With r2SCAN-D4/SMD//B3LYP-D4 with no outer waters, we obtain for the aqueous conversion of [Cu(C3H4N2)2(OH)(H2O)2]⁺ (square pyramidal, doublet, ligand bound by 2 ring N, protonated at ring N ×2) to [Cu(C3H4N2)2(OH)(H2O)]⁺ (square planar, doublet, ligand bound by 2 ring N, protonated at ring N ×2) (balanced by liquid water; ligand, in any protonation state: imidazole) (remark: not checked against measurements) a standard Gibbs energy change at 25 °C of 2.0 kJ/mol. Calculations on the aqueous conversion of [Cd(C2H3N3)2(H2O)4]²⁺ (octahedral, singlet, ligand bound by 2 ring N, protonated at ring N ×2) to [Cd(C2H3N3)2(H2O)3]²⁺ (trigonal bipyramidal, singlet, ligand bound by 2 ring N, protonated at ring N ×2) (balanced by liquid water; ligand, in any protonation state: 1,2,4-triazole) with PBE0-D3(BJ)/SMD//B3LYP-D4 with no outer waters (remark: not checked against measurements) yield a standard Gibbs energy change at 25 °C of 8.4 kJ/mol. Calculations on the aqueous conversion of [Ce(C2F3O2)(H2O)8]²⁺ (tricapped trigonal prismatic, doublet, ligand bound by 1 carboxyl O) to [Ce(C2F3O2)(H2O)6]²⁺ (square antiprismatic, doublet, ligand bound by 2 carboxyl O) (balanced by liquid water; ligand, in any protonation state: trifluoroacetate) with r2SCAN-D4/SMD//B3LYP-D4 with no outer waters (remark: not checked against measurements; Ce's f orbital was held fixed, which can move it by several kJ/mol) yield a standard Gibbs energy change at 25 °C of 14.9 kJ/mol. Calculations on the aqueous conversion of [Ge(H3SiO4)2(OH)4]²⁻ (octahedral, singlet, ligand bound by 2 O, protonated at O ×6) to [Ge(H2SiO4)2(OH)2]²⁻ (trigonal bipyramidal, singlet, ligand bound by 3 O, protonated at O ×4) (balanced by liquid water; ligand, in any protonation state: silicate) with PBE0-D3(BJ)/SMD//B3LYP-D4 with no outer waters (remark: not checked against measurements) yield a standard Gibbs energy change at 25 °C of 4.3 kJ/mol. With LC-ωPBE-D3(BJ)/SMD//B3LYP-D4 with no outer waters, we obtain for the aqueous conversion of [Ge(H3SiO4)2(OH)3]⁻ (trigonal bipyramidal, singlet, ligand bound by 2 O, protonated at O ×6) to [Ge(H2SiO4)(H3SiO4)(OH)2]⁻ (tetrahedral, singlet, ligand bound by 2 O, protonated at O ×5) (balanced by liquid water; ligand, in any protonation state: silicate) (remark: not checked against measurements) a standard Gibbs energy change at 25 °C of -1.2 kJ/mol. Calculations on the aqueous conversion of [VF2(OH)(H2O)3] (octahedral, triplet) to [VF2(OH)(H2O)2] (trigonal bipyramidal, triplet) (balancing H2O in the liquid state) with LC-ωPBE-D3(BJ)/SMD//B3LYP-D4 with no outer waters (remark: not checked against measurements) yield a standard Gibbs energy change at 25 °C of 0.6 kJ/mol. Calculations on the aqueous conversion of [VOF(OH)(H2O)3] (octahedral, doublet) to [VOF(OH)(H2O)2] (trigonal bipyramidal, doublet) (balancing H2O in the liquid state) with ωB97M-V/SMD//B3LYP-D4 with 12 explicit outer waters and a learned potential's vibrations (remark: not checked against measurements; unsure by about 10 kJ/mol; a structure keeps a stray imaginary mode) yield a standard Gibbs energy change at 25 °C of 4.0 kJ/mol. With r2SCAN-D4/SMD//B3LYP-D4 with no outer waters, we obtain for the aqueous conversion of [Ag(C2H3N3)2]⁺ (linear, singlet, ligand bound by 2 ring N, protonated at ring N ×2) to [Ag(C2H3N3)2(H2O)]⁺ (T-shaped, singlet, ligand bound by 2 ring N, protonated at ring N ×2) (balanced by liquid water; ligand, in any protonation state: 1,2,4-triazole) (remark: not checked against measurements) a standard Gibbs energy change at 25 °C of 5.6 kJ/mol.